{"compound": "monoclinic HfO2", "space_group": "P21/c", "system": "F on O's site next to Zr on Hf's site, charge 0, spin 1/2, on the O site with 3 Hf at a mean 2.08 Å, about C1 symmetry, nucleus: O with 3 Hf at 2.12 to 2.25 Å and 1 Zr at 2.24 Å, 2.24 Å from the atom with the most spin", "method": "r2SCAN on HSE06 geometries", "nuclear quadrupole coupling constant of ¹⁷O [MHz]": -0.54, "Voronoi spin population of the atom [electrons]": 0.068}
{"compound": "magnesium oxide", "space_group": "Fm-3m", "system": "Al-vacancy pair (Al_Mg–Va_Mg), charge 0, spin 1/2, about Cs symmetry, nucleus: O with 5 Mg at 2.14 to 2.22 Å, with the most spin", "method": "r2SCAN on HSE06 geometries", "remark": "HSE06, which gave the structure, may spread the hole too far; its structure isn't quite that of the measured centre", "nuclear quadrupole coupling constant of ¹⁷O [MHz]": -11.0, "Voronoi spin population of the atom [electrons]": 0.607}
{"compound": "α-aluminum oxide", "system": "Pd-on-Al substitution, charge -2, spin 1/2, about C1 symmetry, nucleus: O with 3 Al at 1.77 to 1.86 Å and 1 Pd at 2.10 Å, 2.1 Å from the atom with the most spin", "method": "HSE", "remark": "the sign means little, as η is near 1", "nuclear quadrupole coupling constant of ¹⁷O [MHz]": 1.90, "asymmetry parameter η": 0.98}
{"compound": "beta-Ga2O3", "space_group": "C2/m", "system": "Ca on Ga's site next to Fe on Ga's site, charge +1, spin 3/2, on the Ga site with 6 O at a mean 2.00 Å and the Ga site with 6 O at a mean 2.00 Å, about C1 symmetry, nucleus: O with 1 Fe at 1.91 Å and 3 Ga at 1.91 to 2.25 Å, 1.91 Å from the atom with the most spin", "method": "r2SCAN on HSE06 geometries", "remark": "the ground state is unsure", "nuclear quadrupole coupling constant of ¹⁷O [MHz]": -5.09, "Voronoi spin population of the atom [electrons]": -0.034}
{"compound": "wurtzite zinc oxide", "system": "Li-Mg pair (Li_Zn–Mg_Zn), charge 0, spin 1/2, about Cs symmetry, nucleus: O with 4 Zn at 1.95 to 1.99 Å, 3.05 Å from the atom with the most spin, mean of 2 alike", "method": "r2SCAN on HSE06 geometries", "nuclear quadrupole coupling constant of ¹⁷O [MHz]": -0.73, "Voronoi spin population of the atom [electrons]": 0.041}
{"compound": "HZO", "space_group": "Pc", "system": "F-W pair (F_O–W_Hf), polar orthorhombic phase, Hf and Zr in alternate (001) planes, charge -1, spin 1, on the O site with 2 Hf and 1 Zr at a mean 2.11 Å, about C1 symmetry, nucleus: O with 2 Zr at 1.99 to 2.10 Å and 1 W at 2.06 Å, 2.06 Å from the atom with the most spin", "method": "HSE", "remark": "the sign means little, as η is near 1", "nuclear quadrupole coupling constant of ¹⁷O [MHz]": -1.78, "asymmetry parameter η": 0.98}
{"compound": "rutile germania", "system": "Si-vacancy pair (Si_Ge–Va_Ge), charge -2, spin 1, about C1 symmetry, nucleus: O with 1 Si at 1.80 Å and 1 Ge at 1.93 Å, 4.16 Å from the atom with the most spin", "method": "PBEsol on HSE06 geometries", "remark": "the sign means little, as η is near 1", "nuclear quadrupole coupling constant of ¹⁷O [MHz]": -8.14}
{"compound": "A-lanthana", "system": "Al-O pair (Al_La–Oᵢ), charge +1, spin 1/2, about C1 symmetry, nucleus: O with 1 Al at 1.83 Å and 3 La at 2.49 to 2.58 Å, 2.4 Å from the atom with the most spin", "method": "r2SCAN on HSE06 geometries", "nuclear quadrupole coupling constant of ¹⁷O [MHz]": -1.51, "Voronoi spin population of the atom [electrons]": 0.137}